Task: estimate the ωB97M-V//ωB97X-D3(BJ) result for the reaction WCl2Br3⁺(g) → WClBr3(g) + Cl⁺(g) (remark: not checked against measurements; far from the other functionals).
Answer: dissociation energy at 0 K 6.96 eV

Q: What does r2SCAN+rVV10 give for Ge-doped m-ZrO2 (P21/c), 6.25 cat% Ge (εxx = εyy = -1% referred to the polar phase's (111) plane, this phase's own lowest-energy orientation, one SQS realization, Zr30Ge2O64) (remark: not checked against measurements; the monoclinic phase is strongly distorted)?
A: The mean static permittivity (at fixed strain) is 24.1, the static permittivity normal to the film (at fixed strain, with its long axis at about 55° to the film's normal, its twofold axis at about 55° to the film's normal and the normal within its acute angle) is 21.6, the mean optical permittivity is 4.84, the lowest principal static permittivity (at fixed strain) is 16.9, the middle principal static permittivity (at fixed strain) is 23.4 and the highest principal static permittivity (at fixed strain) is 32.1.

Q: What does PBE0-D3(BJ)/SMD//B3LYP-D4 give for the aqueous cleavage of the Si-Ge bond of SiH2(GeH3)-GeH3 (a cluster model of SiGe) by OH⁻ with N(CH3)4⁺ (3 further explicit waters, etchant at 1 mol/L, its parts already together, associative path) (remark: this method missed its lab check; the change with temperature is unreliable; a structure keeps a stray imaginary mode; the vibrations don't confirm a saddle; ωB97M-V's barriers for Ge and SiGe are far above those from measured etch rates)?
A: The log10 of the Eyring rate per bond in s⁻¹ (80 °C, 1 mol/L of preassociated etchant) is 3.8.

Task: estimate the scalar-relativistic ωB97M-V result for an isolated system of one neutral selenium atom and one neutral tin atom (head-on approach along the lowest potential curve found, at the stated c.m. energy) (remark: not checked against measurements).
Answer: distance of closest approach (at 1000 eV) 0.664 Å and distance of closest approach (at 3000 eV) 0.4701 Å

Task: estimate the r2SCAN+rVV10 result for one Ne atom in a-SiO2 (at one cell's limiting aperture, a ring window of 9 Si and 9 O atoms, centered 2.62 Å from the closest atom of the undeformed glass, nearest contact Ne–O 2.69 Å) (remark: not checked against measurements; a learned potential made the glass).
Answer: barrier to permeation (highest point of the easiest path through the glass, relative to the free gas) -0.05 eV, barrier to diffusion (highest point of the easiest path through the glass, relative to the lowest site) 0.09 eV and zero-point correction to the barrier to permeation 0.01 eV

Task: estimate the HSE06 + Boltzmann transport with a constant mean free path result for delta-Ga in R-3m (r2SCAN structure) (remark: the same calculation in r2SCAN missed its lab check; the mean Hall coefficient's sign depends on the scattering that is assumed).
Answer: ordinary weak-field Hall coefficient at 295 K (negative if electron-like) (field along a) -0.346 ×10⁻¹⁰ m³/C, ordinary weak-field Hall coefficient at 295 K (negative if electron-like) (field along c) -0.652 ×10⁻¹⁰ m³/C and ordinary weak-field Hall coefficient at 295 K (negative if electron-like) (averaged over directions) -0.448 ×10⁻¹⁰ m³/C

Task: estimate the LAK ΔSCF on r2SCAN geometries result for an In atom (with a share of the trapped electrons; neighbours O at 2.13, 2.17, 2.24 and 2.41 Å; nearest metal Zn at 2.53 Å; 2.88 Å from the defect) at interstitial H (charge -1; as a hydroxyl; nearest metals Zn at 2.6 Å, In at 2.7 Å, In at 2.7 Å, Zn at 2.9 Å and In at 2.9 Å) in In-Ga-Zn oxide (amorphous, 2:1:2 metal atomic ratio) (remark: not checked against measurements; a learned potential made the glass; it may ionize in a larger cell; metals trap two of the electrons, and in HSE06 such forms are almost never as stable as charge +1; without the cell's charged background, about 0.2 eV higher per unit of positive charge).
Answer: core-level In 3d binding-energy shift (relative to its element's mean in the defect-free film) -0.78 eV

Q: What does r2SCAN+rVV10 give for the reaction 1/2 I2(g) → I(surface) on initially bare NiAl(110), after adsorbing 4.3 I per nm² (0.92 nm² cell) (remark: this method missed its lab check)?
A: The mean reaction energy (from zero up to this coverage) is -1.85 eV and the mean reaction energy (from 1.1 per nm² up to this coverage) is -1.86 eV.

Task: estimate the HSE06 result for Li_In in c-In2O3 (charge -1, spin 1/2, on the In site with 6 O at a mean 2.19 Å, about C1 symmetry, nucleus: In with 6 O at 2.13 to 2.26 Å, 2.26 Å from the atom with the most spin) (remark: this charge is never the stable one).
Answer: quadrupole coupling eQVzz/h of ¹¹⁵In 179 MHz, field-gradient asymmetry η 0.82, net spin on the atom (in its Voronoi cell) -0.006 electrons, net s spin on the atom (in its PAW sphere) -0.003 electrons, net p spin on the atom (in its PAW sphere) -0.005 electrons and net d spin on the atom (in its PAW sphere) -0.001 electrons

Task: estimate the r2SCAN-D4//rev-vdW-DF2 result for the sublimation 1/4 Zn4(dmae)4(Me)4(s) → ZnC5H13NO(g) (molecular solid, P42/n, 2 f.u. per primitive cell) (remark: the same calculation in rev-vdW-DF2 missed its lab check on differences between like compounds).
Answer: static sublimation energy (no vibrations) 136.8 kJ/mol and sublimation enthalpy at 298 K 132.0 kJ/mol

Q: What does HSE06-D3(BJ)//r2SCAN+rVV10 give for the etch step (*Ge)SiF3 → *GeF + SiF2(g) (SiF2 leaving; once the site has reacted with 2 F2; Ge in place of three of the site's Si neighbours) on Si(100)-(2×1), with one F on each dimer atom (1.18 nm² cell) (remark: r2SCAN+rVV10 missed its lab check on barriers; a higher saddle may lie on the way; the saddle may be that of another motion)?
A: The activation barrier is 2.85 eV, the reverse barrier (from an intermediate) is 1.00 eV and the overall barrier (largest rise from any state to a later one, desorption included) is 3.38 eV.

Q: What does r2SCAN give for a (311) slab of titanium carbide (TiC) in Fm-3m, #225 (15.7 Å slab, cut between atomic planes 0.65 Å apart, with C outermost on one side and Ti on the other, reconstructed in a cell of 5.30 × 6.12 Å at 107°) (remark: may depend on the slab's thickness; r2SCAN probably overstates the clean faces' magnetism)?
A: The work function (on the side cut with C outermost) is 4.0 eV and the work function (on the side cut with Ti outermost) is 3.3 eV.

Task: estimate the rev-vdW-DF2 result for the band of the O-H stretch of OH bonded to Hf (3 modes per cell) on hydroxylated (-111) face of monoclinic-phase HfO2 with singly coordinated OH at 2.3 nm⁻², bridging OH at 2.3 nm⁻² and molecular H2O at 2.3 nm⁻² (1.3 nm² supercell).
Answer: mean length of the stretching bonds 0.973 Å

Task: estimate the r2SCAN result for a regular Si-Si bond with added H near the interface of nitrided SiO2 on Si(001) (distance from interface 1 into the Si: 1.2 Å) (remark: one site in one model; not checked against measurements).
Answer: passivation reaction energy (negative if exothermic) exchanging atoms with H2 molecules (Fermi level at mid-gap of Si) 0.53 eV

Task: estimate the r2SCAN on HSE06 geometries result for V_Ge in diamond-cubic Ge in Fd-3m, #227 (at the measured lattice, charge -2, spin 1, about C3v symmetry, nucleus: Ge with 4 Ge at 2.46 to 2.52 Å, 4.44 Å from the atom with the most spin, mean of 3 alike) (remark: the ground state is unsure; probably depends on the cell's size; sensitive to the k-mesh; the isotropic part lacks core polarization).
Answer: isotropic ⁷³Ge hyperfine coupling a -3.93 MHz and axial ⁷³Ge hyperfine coupling b (A∥ = a + 2b) -0.54 MHz

Q: What does HSE06 give for Sb_N in beta-Si3N4 (N site with 3 Si ligands, mean bond length 1.74 Å, net spin moment 1 μB when the charge is +1 and 0 μB when it is 0) (remark: it has rearranged away from the named sites; one charge is never the lowest (negative U); such values missed their lab check)?
A: The relaxation energy (charge +1, from the geometry of charge 0) is 1.14 eV, the Huang Rhys factor (charge +1, from the geometry of charge 0) is 22, the effective phonon energy (charge +1, along the +1/0 configuration coordinate) is 46 meV, the relaxation energy (charge 0, from the geometry of charge +1) is 1.26 eV, the Huang Rhys factor (charge 0, from the geometry of charge +1) is 25 and the effective phonon energy (charge 0, along the +1/0 configuration coordinate) is 45 meV.